When Si-H bond breaking by aqueous OH⁻ etchant on silicon (SiH(SiH3)(OH)-H cluster model) (microsolvated by 3 extra waters, 1 mol/L etchant, associative route, not the most favorable path found) is calculated with ωB97M-V/SMD//B3LYP-D4 (remark: this method missed its lab check), the Gibbs energy barrier at 25 °C (largest rise from the reactants or any minimum reached first) is 51.7 kJ/mol.

When F⁻-induced cleavage of the Si-C bond of Si(OH)3-CH2F in water (cluster model of an as-deposited or plasma-treated low-k film) (3 additional explicit H₂O, etchant at 1 mol L⁻¹, associative reaction path) is calculated with LC-ωPBE-D3(BJ)/SMD//B3LYP-D4 (remark: this method missed its lab check), the Gibbs energy barrier at 25 °C (largest rise from the reactants or any minimum reached first) is 148.7 kJ/mol and the log10 of the Eyring rate per bond in s⁻¹ (25 °C, 1 mol/L of etchant) is -13.3.

We ran LC-ωPBE-D3(BJ)/SMD//B3LYP-D4 on the aqueous cleavage of the Sn-O bond of Sn(OH)3-OIn(OH)2(H2O) (a cluster model of an oxide of In, Ga, Zn or Sn, such as IGZO or ITO) by OH⁻ (3 further explicit waters, etchant at 1 mol/L, hydrolysis) (remark: this method missed its lab check; the metal has fewer neighbors than in many solids, so may react far more easily than its film; the metal may hold too few waters; ωB97M-V's barriers on metals are below measured ones; forms with a further bridge, which can be much lower, were left out) and found that its Gibbs energy barrier at 25 °C (largest rise from the reactants or any minimum reached first) is 48.3 kJ/mol and its log10 of the Eyring rate per bond in s⁻¹ (25 °C, 1 mol/L of etchant) is 4.3.

When Si–O bond hydrolysis of SiH3-OH in water (3 additional explicit water molecules, pure water, direct pathway without an adduct, not the lowest path found) is calculated with PBE0-D3(BJ)/SMD//B3LYP-D4 (remark: this method missed its lab check), the Gibbs energy barrier at 25 °C (largest rise from the reactants or any minimum reached first) is 85.0 kJ/mol.

We ran ωB97M-V/C-PCM//B3LYP-D4 on the hydrolysis of the Si-Si bond in Si(SiH3)F2-SiH3 (a cluster model of silicon) in aqueous solution (pure water, 4 explicit water molecules added, associative alternative to the lowest pathway identified) (remark: this method missed its lab check) and found that its Gibbs energy barrier at 25 °C (largest rise from the reactants or any minimum reached first) is 97.1 kJ/mol.

When the wet-etch step in which H3PO4 in water breaks the Hf-O bond of the HfO2 cluster model HfF3-OHf(OH)3 (explicit solvation by 3 extra H2O, etchant conc. 1 M, alternate mechanism to the lowest found, via initial addition of the new ligand to the metal) is calculated with r²SCAN-D4/SMD//B3LYP-D4 (remark: this method missed its lab check; the metal has fewer neighbors than in many solids, so may react far more easily than its film; the metal may hold too few waters; ωB97M-V's barriers on metals are below measured ones; forms with a further bridge, which can be much lower, were left out), the Gibbs energy barrier at 25 °C (largest rise from the reactants or any minimum reached first) is 46.5 kJ/mol.

When Si-O bond breaking by the HF/H3O⁺ pair in the water-solvated Si(CH3)F2-OSiH3 cluster model of a low-dielectric-constant organosilicate (explicit solvation by 3 extra waters, 1 molar etchant in preassociated form, associative channel, distinct from the lowest channel identified) is calculated with r²SCAN-D4/SMD//B3LYP-D4 (remark: this method missed its lab check), the Gibbs energy barrier at 25 °C (largest rise from the reactants or any minimum reached first) is 65.2 kJ/mol.

We ran ωB97M-V/SMD//B3LYP-D4 on the H3PO4-mediated scission of the Sb-O bond in Sb(OH)2-OSb(OH)2, a cluster model of native oxide on an III-V compound of Sb, in water (microsolvated by 3 extra waters, 1 mol/L etchant, associative route, not the most favorable path found) (remark: this method missed its lab check; rough, as a constrained structure stands in for a saddle) and found that its Gibbs energy barrier at 25 °C (largest rise from the reactants or any minimum reached first) is 31.9 kJ/mol.

We ran r²SCAN-D4/SMD//B3LYP-D4 on the reaction in which aqueous H2O2 retains its O–O bond while splitting the Ge–N bond of a GeF3-NH2 cluster mimicking an oxidized germanium nitride surface (microsolvated by 3 extra waters, 1 mol/L etchant, associative route, not the most favorable path found) (remark: this method missed its lab check; rough, as a constrained structure stands in for a saddle; a structure keeps a stray imaginary mode) and found that its Gibbs energy barrier at 25 °C (largest rise from the reactants or any minimum reached first) is 77.5 kJ/mol.

When OH⁻ attack on the Si-O bond of Si(OH)3-OH in water (6 additional explicit H₂O, etchant at 1 mol L⁻¹, associative reaction path) is calculated with PBE0-D3(BJ)/SMD//B3LYP-D4 (remark: this method missed its lab check), the Gibbs energy barrier at 25 °C (largest rise from the reactants or any minimum reached first) is 62.3 kJ/mol and the log10 of the Eyring rate per bond in s⁻¹ (25 °C, 1 mol/L of etchant) is 1.9.

We ran ωB97M-V/SMD//B3LYP-D4 on the aqueous cleavage of the Si-Ge bond of SiH2-Ge on an edge of a ten-atom cage cut from silicon and capped with H, as on a (100) face, with Si elsewhere (a cluster model of SiGe) by F⁻ (3 additional explicit H₂O, etchant at 1 mol L⁻¹, associative reaction path) (remark: this method missed its lab check; ωB97M-V's barriers for Ge and SiGe are far above those from measured etch rates) and found that its Gibbs energy barrier at 25 °C (largest rise from the reactants or any minimum reached first) is 85.3 kJ/mol, its log10 of the Eyring rate per bond in s⁻¹ (25 °C, 1 mol/L of etchant) is -2.2 and its log10 of the second-order Eyring rate constant per bond in L mol⁻¹ s⁻¹ (25 °C, dilute limit) is -2.2.

When the wet chemical oxidation of the Ge-Si bond in SiGe (cluster model Ge(SiH3)2(OH)-SiH3) by aqueous H2SO5 (1 mol dm⁻³ preassociated etchant, 3 further water molecules treated explicitly, oxidation in one elementary step) is calculated with PBE0-D3(BJ)/SMD//B3LYP-D4 (remark: this method missed its lab check; ωB97M-V's barriers for Ge and SiGe are far above those from measured etch rates), the Gibbs energy barrier at 25 °C (largest rise from the reactants or any minimum reached first) is 67.5 kJ/mol and the log10 of the Eyring rate per bond in s⁻¹ (25 °C, 1 mol/L of preassociated etchant) is 1.0.

We ran LC-ωPBE-D3(BJ)/SMD//B3LYP-D4 on cleavage of the Si–N bond of the SiF2-NH unit of cyclic SiF2NH(SiH2NH)3, a cluster model of Si3N4, by F⁻ in aqueous solution (3 additional explicit H₂O, etchant at 1 mol L⁻¹, associative reaction path) (remark: this method missed its lab check; ωB97M-V's Si-N barriers are far below those from measured etch rates) and found that its Gibbs energy barrier at 25 °C (largest rise from the reactants or any minimum reached first, even off the path) is 63.2 kJ/mol and its log10 of the Eyring rate per bond in s⁻¹ (25 °C, 1 mol/L of etchant) is 1.7.

When the aqueous oxidation of the Si-Si bond of SiH(SiH3)2-SiH3 (a cluster model of silicon) by HO2⁻ (4 further explicit waters, etchant at 1 mol/L, an alternative to the lowest path found, multistep oxidation) is calculated with ωB97M-V/C-PCM//B3LYP-D4 (remark: this method missed its lab check), the Gibbs energy barrier at 25 °C (largest rise from the reactants or any minimum reached first) is 48.5 kJ/mol.

When the wet-etch step in which HCl in water breaks the Ge-O bond of the GeO cluster model Ge(OH)-OGeOH (explicit solvation by 3 extra waters, 1 molar etchant in preassociated form, associative channel, distinct from the lowest channel identified) is calculated with ωB97M-V/C-PCM//B3LYP-D4 (remark: this method missed its lab check; rough, as a constrained structure stands in for a saddle), the Gibbs energy barrier at 25 °C (largest rise from the reactants or any minimum reached first) is 25.4 kJ/mol.

We ran r²SCAN-D4/SMD//B3LYP-D4 on Si-O bond scission in Si(OSiH3)2(CH3)-OSiH3 (low-k SiCOH cluster model) by aqueous HF2⁻ in the presence of NH4⁺ (explicit solvation by 3 extra waters, 1 molar etchant in preassociated form, associative channel, distinct from the lowest channel identified) (remark: this method missed its lab check) and found that its Gibbs energy barrier at 25 °C (largest rise from the reactants or any minimum reached first) is 61.8 kJ/mol.

When the wet-etch step in which H3PO4 in water breaks the Si-O bond of the SiO2 cluster model Si(OH)F2-OSiH3 (6 additional explicit H₂O, etchant at 1 mol L⁻¹, associative reaction path) is calculated with PBE0-D3(BJ)/SMD//B3LYP-D4 (remark: this method missed its lab check), the Gibbs energy barrier at 25 °C (largest rise from the reactants or any minimum reached first) is 52.0 kJ/mol and the log10 of the Eyring rate per bond in s⁻¹ (25 °C, 1 mol/L of etchant) is 3.7.

When H3PO4-assisted hydrolysis of the Si–Ge bond in the SiGe cluster model Si(OH)3-GeH3 in aqueous solution (microsolvated by 3 extra waters, 1 mol/L etchant, associative route, not the most favorable path found) is calculated with PBE0-D3(BJ)/SMD//B3LYP-D4 (remark: this method missed its lab check; ωB97M-V's barriers for Ge and SiGe are far above those from measured etch rates), the Gibbs energy barrier at 25 °C (largest rise from the reactants or any minimum reached first) is 92.4 kJ/mol.

We ran DLPNO-CCSD(T)/CBS//B3LYP-D4 plus ωB97M-V/SMD solvation on the cleavage of the Si-N bond in Si(NH2)3-NH2 (a Si3N4 model cluster) by aqueous F⁻ (1 further explicit water, etchant at 1 mol/L, associative path) (remark: this method missed its lab check; with so few waters the barrier may be far off; ωB97M-V's Si-N barriers are far below those from measured etch rates) and found that its Gibbs energy barrier at 25 °C (largest rise from the reactants or any minimum reached first) is 54.7 kJ/mol and its log10 of the Eyring rate per bond in s⁻¹ (25 °C, 1 mol/L of etchant) is 3.2.

We ran ωB97M-V/SMD//B3LYP-D4 on the aqueous cleavage of the Si-Cl bond of Si(SiH3)3-Cl (a cluster model of silicon after a halogen's etch) by OH⁻ (no further explicit waters, etchant at 1 mol/L, direct path with no adduct) (remark: this method missed its lab check; rough, as its top isn't a saddle; with so few waters the barrier may be far off) and found that its Gibbs energy barrier at 25 °C (largest rise from the reactants or any minimum reached first) is 20.2 kJ/mol, its log10 of the Eyring rate per bond in s⁻¹ (25 °C, 1 mol/L of etchant) is 9.3 and its log10 of the second-order Eyring rate constant per bond in L mol⁻¹ s⁻¹ (25 °C, dilute limit) is 9.3.

We ran LC-ωPBE-D3(BJ)/SMD//B3LYP-D4 on the aqueous cleavage of the Ge-Si bond of Ge(OH)-Si at a corner of a ten-atom cage cut from silicon and capped with H, as on a (111) face, with Si elsewhere (a cluster model of SiGe) by HF (3 further explicit waters, etchant at 1 mol/L, a second alternative to the lowest path found, direct path with no adduct) (remark: this method missed its lab check; rough, as a constrained structure stands in for a saddle; ωB97M-V's barriers for Ge and SiGe are far above those from measured etch rates) and found that its Gibbs energy barrier at 25 °C (largest rise from the reactants or any minimum reached first) is 175.2 kJ/mol.

We ran ωB97M-V/SMD//B3LYP-D4 on cleavage of the Si–O bond in Si(CH3)(OH)2-OSiH3, a molecular model of low-k organosilicate glass, by the OH⁻ ion in water (6 additional explicit H₂O, etchant at 1 mol L⁻¹, associative reaction path) (remark: this method missed its lab check) and found that its Gibbs energy barrier at 25 °C (largest rise from the reactants or any minimum reached first) is 61.1 kJ/mol, its log10 of the Eyring rate per bond in s⁻¹ (25 °C, 1 mol/L of etchant) is 2.1 and its log10 of the second-order Eyring rate constant per bond in L mol⁻¹ s⁻¹ (25 °C, dilute limit) is 5.1.

We ran ωB97M-V/SMD//B3LYP-D4 on aqueous H2O2 oxidation, with HF participating, of the Si–Ge bond in a cluster mimicking SiGe (SiH(GeH3)(OH)-GeH3) (3 more explicit waters, c(etchant) = 1 mol/L, etchant preassembled, oxidation in multiple steps) (remark: this method missed its lab check; ωB97M-V's barriers for Ge and SiGe are far above those from measured etch rates) and found that its Gibbs energy barrier at 25 °C (largest rise from the reactants or any minimum reached first) is 86.3 kJ/mol and its log10 of the Eyring rate per bond in s⁻¹ (25 °C, 1 mol/L of preassociated etchant) is -2.3.

When the aqueous cleavage of the Si-Si bond of SiH-Si at a corner of a ten-atom cage cut from silicon and capped with H, as on a (111) face (a cluster model of silicon) by acid hydrolysis with H3O⁺ (3 further explicit waters, etchant at 1 mol/L, an alternative to the lowest path found, dissociative path) is calculated with ωB97M-V/SMD//B3LYP-D4 (remark: this method missed its lab check; rough, as a constrained structure stands in for a saddle; probably too high, as the hydronium must stay beside the bond), the Gibbs energy barrier at 25 °C (largest rise from the reactants or any minimum reached first) is 215.0 kJ/mol.